When an O atom (neighbours In at 2.12 Å (which has 5 O), In at 2.17 Å (6 O), In at 2.17 Å (5 O)) in amorphous In-Ga-O with In:Ga = 3:1 (quenched structure 3, no defects) is calculated with r²SCAN ΔSCF (remark: not checked against measurements; a learned potential made the glass), the ΔBE(O 1s) relative to the O mean in the defect-free film is -0.04 eV.
When disilazane adsorbed on bare Cu(111) (coverage 1.14 per nm², intact) is calculated with vdW-DF2 (remark: the same calculation in r2SCAN+rVV10 missed its lab check), the adsorption energy (negative if bound) is -0.40 eV.
When the gas-phase dissociative ionization e⁻ + AsH2(NMe2) → AsH2⁺ + NMe2 + 2 e⁻ is calculated with PBE0-D3(BJ)//ωB97X-D3(BJ) (remark: not checked against measurements), the reaction threshold energy from thermochemistry at 0 K is 11.66 eV.
We ran CCSD(T)//ωB97X-D3(BJ) on the gas-phase dissociative electron attachment e⁻ + (SiMeCl2)2 → CH3SiCl2SiCl2 + CH3⁻ (parent molecule: 1,1,2,2-tetrachloro-1,2-dimethyldisilane) (remark: not checked against measurements) and found that its reaction threshold energy from thermochemistry at 0 K is 3.80 eV.
We ran LAK on r²SCAN geometries on an In atom (neighbours O at 2.06, 2.07 and 2.07 Å; nearest metal Ga at 3.05 Å; 1.63 Å from the defect) with the most spin in its sphere at an O vacancy (charge +1; the missing O was bonded to 2 In and 1 Ga; nearest metals In at 1.6 Å, Ga at 1.9 Å, Zn at 2.5 Å, In at 2.8 Å and Ga at 3.0 Å) in low-density amorphous InGaZnO4 (4.75 g/cm³) (remark: not checked against measurements; a learned potential made the glass; the isotropic part lacks core polarization; this form is never the stable one in HSE06) and found that its isotropic ¹¹⁵In HFCC is 1823 MHz, its smallest-magnitude eigenvalue of the In-115 hyperfine matrix is 1728 MHz, its second-strongest principal hyperfine coupling to the indium-115 nucleus is 1735 MHz and its largest-magnitude principal value of the ¹¹⁵In hyperfine tensor is 2006 MHz.
When an adlayer of atomic P on Si-terminated tetragonal MoSi2(112) (1.24 nm² cell) is calculated with r²SCAN+rVV10//rev-vdW-DF2 (remark: not checked against measurements; the surface itself rearranges; at best metastable in rev-vdW-DF2; may be far too high, as forms that rebuild the surface were set aside), the mean reaction energy per adsorbate for forming the adlayer from PH3(g) and H2(g), at 16.9 nm⁻² is -0.10 eV.
When the reaction HCl(g) → Cl(surface) + 1/2 H2(g) on Cl-adsorbed GaAs(110) (θ = 11.8 Cl/nm², initially adsorbate-free surface) (surface unit cell of 1.35 nm²) is calculated with rev-vdW-DF2//r²SCAN+rVV10 (remark: r2SCAN+rVV10 missed its lab check on metals; a rebuilt layer, which a real surface needn't reach), the average ΔE of reaction over the coverage range from zero to the present coverage is -0.65 eV.
We ran ωB97X-D3(BJ) on gaseous RhCp2⁺ (singlet, cation of: bis(cyclopentadienyl)rhodium) and found that its ZPE is 4.701 eV.